DFT results

Compound & Case & Functional & Remark & ΔEB(Ga 1s, initial state) with respect to the pristine-film Ga average [eV] & Initial-state contribution to the Ga 1s binding energy shift, referenced to the same atom with no defect present [eV] \\
\hline
amorphous In-Ga oxide (In:Ga = 1:5) & Ga atom (bonded to 4 O; 3.71 Å from the defect) at interstitial H (charge -1; as a hydroxyl; nearest metals Ga at 2.4 Å, Ga at 2.4 Å, In at 2.5 Å, In at 2.6 Å and Ga at 3.0 Å) & DFT (r2SCAN) & not checked against measurements; a learned potential made the glass; metals trap two of the electrons, and in HSE06 such forms are almost never as stable as charge +1; without the cell's charged background, about 0.2 eV higher per unit of positive charge; with the core hole its sign may differ & -0.23 & -0.04 \\
amorphous InGaZnO4 of low density (5.24 g/cm³) & Ga atom (bonded to 4 O; 3.78 Å from the defect) at an O vacancy holding one H (charge -1; as H on metal; the missing O was bonded to 1 In and 2 Zn; nearest metals In at 1.7 Å, Zn at 1.8 Å, Zn at 1.9 Å, Zn at 2.5 Å and Zn at 3.2 Å) & DFT (r2SCAN) & not checked against measurements; a learned potential made the glass; metals trap two of the electrons, and in HSE06 such forms are almost never as stable as charge +1; without the cell's charged background, about 0.2 eV higher per unit of positive charge; with the core hole its sign may differ & -0.25 & -0.04 \\
a-InGaZnO (In:Ga:Zn = 2:2:1) & Ga atom (bonded to 5 O; 2.71 Å from the defect) at interstitial H (charge +1; as a hydroxyl; nearest metals Ga at 2.5 Å, Ga at 2.5 Å, In at 2.6 Å, Ga at 2.7 Å and In at 3.1 Å) & DFT (r2SCAN) & not checked against measurements; a learned potential made the glass; without the cell's charged background, about 0.2 eV higher per unit of positive charge; with the core hole its sign may differ & -0.10 & 0.02 \\
amorphous In-Ga-Zn oxide (In:Ga:Zn = 2:1:2) & Ga atom (bonded to 5 O; to 4 O without the defect; 3.66 Å from the defect) at an O vacancy (charge +2; the missing O was bonded to 2 In, 1 Ga and 1 Zn; nearest metals Zn at 1.9 Å, Ga at 2.0 Å, In at 2.4 Å, In at 2.6 Å and Ga at 3.3 Å) & DFT (r2SCAN) & not checked against measurements; a learned potential made the glass; without the cell's charged background, about 0.2 eV higher per unit of positive charge; with the core hole its sign may differ & 0.09 & -0.16 \\
Ga2O3 in the amorphous state & Ga atom (with a share of the trapped electrons; neighbours O at 1.88, 1.90 and 1.91 Å; nearest metal Ga at 2.49 Å; 3.48 Å from the defect) at interstitial H (charge -1; as a hydroxyl; nearest metals Ga at 2.6 Å, Ga at 2.6 Å, Ga at 2.8 Å, Ga at 2.8 Å and Ga at 2.9 Å) & DFT (r2SCAN) & not checked against measurements; a learned potential made the glass; metals trap two of the electrons, and in HSE06 such forms are almost never as stable as charge +1; without the cell's charged background, about 0.2 eV higher per unit of positive charge; with the core hole its sign may differ & -0.45 & -0.49 \\
a-InGaZnO (In:Ga:Zn = 2:1:3) & Ga atom (neighbours O at 1.84, 1.85 and 1.86 Å; H at 1.61 Å; nearest metal In at 3.03 Å; 1.61 Å from the defect) at an O vacancy holding two H (charge 0; as two H on metals; the missing O was bonded to 1 In, 1 Ga and 2 Zn; nearest metals Ga at 1.9 Å, Zn at 2.1 Å, Zn at 2.1 Å, In at 2.4 Å and Zn at 3.3 Å) & DFT (r2SCAN) & not checked against measurements; a learned potential made the glass; with the core hole its sign may differ & 0.32 & 0.23 \\
amorphous In-Ga-O with In:Ga = 3:1 & Ga atom (bonded to 5 O; 2.51 Å from the defect) at interstitial H (charge -1; as a hydroxyl; nearest metals Ga at 2.4 Å, Ga at 2.5 Å, In at 2.7 Å, Ga at 2.8 Å and In at 3.0 Å) & DFT (r2SCAN) & not checked against measurements; a learned potential made the glass; it may ionize in a larger cell; metals trap two of the electrons, and in HSE06 such forms are almost never as stable as charge +1; includes a lasting rearrangement of the glass; without the cell's charged background, about 0.2 eV higher per unit of positive charge; with the core hole its sign may differ & -0.12 & 0.07 \\
amorphous Ga-Zn-O with Ga:Zn = 1:1 & Ga atom (bonded to 4 O; 3.06 Å from the defect) at interstitial H (charge -1; as a hydroxyl; nearest metals Ga at 2.4 Å, Zn at 2.4 Å, Ga at 2.7 Å, Ga at 2.8 Å and Ga at 2.8 Å) & DFT (r2SCAN) & not checked against measurements; a learned potential made the glass; metals trap two of the electrons, and in HSE06 such forms are almost never as stable as charge +1; includes a lasting rearrangement of the glass; without the cell's charged background, about 0.2 eV higher per unit of positive charge; with the core hole its sign may differ & 0.17 & -0.01 \\
a-InGaZnO (In:Ga:Zn = 1:3:2) & Ga atom (bonded to 5 O; 2.47 Å from the defect) at an O vacancy holding two H (charge +2; as one H on metal and a hydroxyl; the missing O was bonded to 1 In, 1 Ga and 2 Zn; nearest metals Ga at 1.7 Å, Zn at 2.1 Å, Zn at 2.3 Å, In at 2.8 Å and Ga at 3.5 Å) & DFT (r2SCAN) & not checked against measurements; a learned potential made the glass; without the cell's charged background, about 0.2 eV higher per unit of positive charge; with the core hole its sign may differ & 0.71 & 0.52 \\
amorphous In-Ga-Zn oxide (In:Ga:Zn = 2:1:1) & Ga atom (bonded to 4 O; 3.47 Å from the defect) at an O vacancy holding one H (charge +1; as H on metal; the missing O was bonded to 3 In and 1 Zn; nearest metals In at 1.9 Å, In at 2.2 Å, In at 2.3 Å, Ga at 3.5 Å and Zn at 3.5 Å) & DFT (r2SCAN) & not checked against measurements; a learned potential made the glass; includes a lasting rearrangement of the glass; without the cell's charged background, about 0.2 eV higher per unit of positive charge; with the core hole its sign may differ & -0.43 & -0.03 \\
a-InGaZnO (In:Ga:Zn = 1:2:1) & Ga atom (bonded to 4 O; 2.63 Å from the defect) at interstitial H (charge -1; as a hydroxyl; nearest metals Ga at 2.3 Å, In at 2.5 Å, Ga at 2.6 Å, In at 2.8 Å and Ga at 2.9 Å) & DFT (r2SCAN) & not checked against measurements; a learned potential made the glass; it may ionize in a larger cell; metals trap two of the electrons, and in HSE06 such forms are almost never as stable as charge +1; includes a lasting rearrangement of the glass; without the cell's charged background, about 0.2 eV higher per unit of positive charge; with the core hole its sign may differ & -0.10 & 0.00 \\
amorphous In-Ga-O with In:Ga = 1:2 & Ga atom (bonded to 6 O; 2.85 Å from the defect) at interstitial H (charge +1; as a hydroxyl; nearest metals Ga at 2.3 Å, In at 2.5 Å, In at 2.5 Å, Ga at 2.7 Å and Ga at 2.9 Å) & DFT (r2SCAN) & not checked against measurements; a learned potential made the glass; without the cell's charged background, about 0.2 eV higher per unit of positive charge; with the core hole its sign may differ & -0.30 & 0.28 \\
amorphous Ga-Zn oxide (Ga:Zn = 2:1) & Ga atom (bonded to 4 O; 3.62 Å from the defect) at an O vacancy holding one H (charge -1; as H on metal; the missing O was bonded to 2 Ga and 1 Zn; nearest metals Ga at 1.4 Å, Zn at 1.5 Å, Ga at 2.1 Å, Zn at 3.1 Å and Ga at 3.3 Å) & DFT (r2SCAN) & not checked against measurements; a learned potential made the glass; metals trap two of the electrons, and in HSE06 such forms are almost never as stable as charge +1; without the cell's charged background, about 0.2 eV higher per unit of positive charge; with the core hole its sign may differ & -0.16 & 0.04 \\
amorphous In-Ga-Zn oxide (In:Ga:Zn = 3:1:2) & Ga atom (bonded to 4 O; 3.66 Å from the defect) at an O vacancy holding one H (charge +1; as H on metal; the missing O was bonded to 2 In and 2 Zn; nearest metals Zn at 1.8 Å, In at 2.1 Å, In at 2.5 Å, Zn at 2.6 Å and In at 3.1 Å) & DFT (r2SCAN) & not checked against measurements; a learned potential made the glass; without the cell's charged background, about 0.2 eV higher per unit of positive charge; with the core hole its sign may differ & -0.29 & -0.03 \\
amorphous Ga-Zn-O with Ga:Zn = 1:2 & Ga atom (bonded to 4 O; 2.59 Å from the defect) at an O vacancy (charge +2; the missing O was bonded to 1 Ga and 2 Zn; nearest metals Zn at 2.1 Å, Ga at 2.5 Å, Zn at 2.5 Å, Ga at 2.6 Å and Ga at 3.7 Å) & DFT (r2SCAN) & not checked against measurements; a learned potential made the glass; without the cell's charged background, about 0.2 eV higher per unit of positive charge; with the core hole its sign may differ & 0.63 & 0.46 \\
amorphous In-Ga-O with In:Ga = 1:1 & Ga atom (bonded to 4 O; 3.00 Å from the defect) at interstitial H (charge +1; as a hydroxyl; nearest metals Ga at 2.4 Å, In at 2.7 Å, Ga at 3.0 Å, Ga at 3.0 Å and In at 3.1 Å) & DFT (r2SCAN) & not checked against measurements; a learned potential made the glass; without the cell's charged background, about 0.2 eV higher per unit of positive charge; with the core hole its sign may differ & 0.26 & 0.23 \\